Formula & System & Functional & Remark & Result \\
\hline
non-crystalline In–Ga–Zn oxide with [In]:[Ga]:[Zn] = 5:1:6 & In atom (bonded to 5 O; to 4 O without the defect; 2.59 Å from the defect) at interstitial H (charge +1; as a hydroxyl; nearest metals Zn at 2.4 Å, Zn at 2.4 Å, In at 2.6 Å, Ga at 2.7 Å and In at 2.9 Å) & LAK on r2SCAN geometries & such values missed their lab check, which had only other elements; a learned potential made the glass & quadrupole coupling C_Q of ¹¹⁵In 286 MHz \\
amorphous In-Zn oxide (In:Zn = 1:2) & In atom (bonded to 6 O at 2.12 to 2.43 Å), defect-free, quenched sample 7 & LAK on r2SCAN geometries & such values missed their lab check, which had only other elements; a learned potential made the glass & quadrupole coupling C_Q of ¹¹⁵In 132 MHz \\
a-InGaZnO$_4$ & In atom (with a share of the trapped electrons; neighbours O at 2.18, 2.48 and 2.50 Å; nearest metal Zn at 3.24 Å; 2.26 Å from the defect) at an O vacancy holding two H (charge 0; as one H on metal and a hydroxyl; the missing O was bonded to 3 In; nearest metals In at 2.0 Å, In at 2.2 Å, In at 2.3 Å, Zn at 3.0 Å and In at 3.2 Å) & LAK on r2SCAN geometries & such values missed their lab check, which had only other elements; a learned potential made the glass; includes a lasting rearrangement of the glass & quadrupole coupling C_Q of ¹¹⁵In -334 MHz; field-gradient asymmetry η 0.21 \\
indium zinc oxide (amorphous, 2 In per 1 Zn) & In atom (bonded to 6 O; 3.32 Å from the defect) at interstitial H (charge -1; as H on metal; nearest metals Zn at 1.7 Å, In at 1.9 Å, In at 2.7 Å, In at 3.1 Å and In at 3.2 Å) & r²SCAN & such values missed their lab check, which had only other elements; a learned potential made the glass; usually not the lowest form at this charge & quadrupole coupling C_Q of ¹¹⁵In 250 MHz; field-gradient asymmetry η 0.71 \\
indium gallium oxide (amorphous, 1 In per 5 Ga) & In atom (bonded to 6 O; 3.70 Å from the defect) at an O vacancy holding one H (charge +1; as H on metal; the missing O was bonded to 1 In and 2 Ga; nearest metals Ga at 1.9 Å, Ga at 2.1 Å, In at 2.2 Å, Ga at 3.6 Å and Ga at 3.6 Å) & HSE06 on r2SCAN geometries & such values missed their lab check, which had only other elements; a learned potential made the glass & quadrupole coupling C_Q of ¹¹⁵In 245 MHz \\
indium zinc oxide (amorphous, 1 In per 1 Zn) & In atom (with a share of the trapped electrons; neighbours O at 2.10, 2.13, 2.15 and 2.26 Å; nearest metal In at 2.67 Å; 4.56 Å from the defect) at interstitial H (charge -1; as a hydroxyl; nearest metals In at 2.6 Å, Zn at 2.6 Å, In at 2.6 Å, In at 2.9 Å and Zn at 2.9 Å) & LAK on r2SCAN geometries & such values missed their lab check, which had only other elements; a learned potential made the glass; metals trap two of the electrons, and in HSE06 such forms are almost never as stable as charge +1; includes a lasting rearrangement of the glass; the sign means little, as η is near 1 & quadrupole coupling C_Q of ¹¹⁵In 195 MHz; field-gradient asymmetry η 0.92 \\
a-In$_2$O$_3$ & In atom (bonded to 5 O; 2.83 Å from the defect) at interstitial H (charge +1; as a hydroxyl; nearest metals In at 2.4 Å, In at 2.7 Å, In at 2.7 Å, In at 2.8 Å and In at 2.8 Å) & HSE06 on r2SCAN geometries & such values missed their lab check, which had only other elements; a learned potential made the glass & quadrupole coupling C_Q of ¹¹⁵In 169 MHz \\
non-crystalline In–Ga–Zn oxide with [In]:[Ga]:[Zn] = 3:1:1 & In atom (bonded to 5 O at 2.06 to 2.33 Å), sample 5, generated by quenching, no defect introduced & r2SCAN with semicore states & such values missed their lab check, which had only other elements; a learned potential made the glass & quadrupole coupling C_Q of ¹¹⁵In -217 MHz \\
non-crystalline In–Ga–Zn oxide with [In]:[Ga]:[Zn] = 10:1:1 & In atom (with a share of the trapped electrons; neighbours O at 2.16, 2.17, 2.25, 2.30 and 2.39 Å; nearest metal In at 2.89 Å; 4.62 Å from the defect) at interstitial H (charge -1; as a hydroxyl; nearest metals Ga at 2.5 Å, In at 2.7 Å, In at 2.9 Å, In at 2.9 Å and In at 2.9 Å) & LAK on r2SCAN geometries & such values missed their lab check, which had only other elements; a learned potential made the glass; metals trap two of the electrons, and in HSE06 such forms are almost never as stable as charge +1 & quadrupole coupling C_Q of ¹¹⁵In 161 MHz; field-gradient asymmetry η 0.72 \\
non-crystalline In–Ga–Zn oxide with [In]:[Ga]:[Zn] = 1:4:1 & In atom (bonded to 6 O; 3.61 Å from the defect) at an O vacancy with one H 3.1 Å away (charge -1; as H on metal; the missing O was bonded to 3 Ga; the metals nearest to the vacant site are Ga at 1.6 Å, Ga at 2.3 Å, Ga at 2.6 Å, Ga at 3.0 Å and Zn at 3.2 Å) & HSE06 on r2SCAN geometries & such values missed their lab check, which had only other elements; a learned potential made the glass; it may ionize in a larger cell; metals trap two of the electrons, and in HSE06 such forms are almost never as stable as charge +1; includes a lasting rearrangement of the glass; the sign means little, as η is near 1 & quadrupole coupling C_Q of ¹¹⁵In -141 MHz \\
non-crystalline In–Ga–Zn oxide with [In]:[Ga]:[Zn] = 2:3:1 & In atom (bonded to 5 O at 2.04 to 2.43 Å), sample 5, generated by quenching, no defect introduced & LAK on r2SCAN geometries & such values missed their lab check, which had only other elements; a learned potential made the glass & quadrupole coupling C_Q of ¹¹⁵In 245 MHz \\
non-crystalline In–Ga–Zn oxide with [In]:[Ga]:[Zn] = 3:2:1 & In atom (bonded to 5 O; 3.90 Å from the defect) at an O vacancy holding one H (charge -1; as H on metal; the missing O was bonded to 2 In and 1 Ga; nearest metals Ga at 1.9 Å, In at 2.3 Å, In at 2.3 Å, In at 3.3 Å and In at 3.5 Å) & HSE06 on r2SCAN geometries & such values missed their lab check, which had only other elements; a learned potential made the glass; it may ionize in a larger cell; metals trap two of the electrons, and in HSE06 such forms are almost never as stable as charge +1 & quadrupole coupling C_Q of ¹¹⁵In 230 MHz \\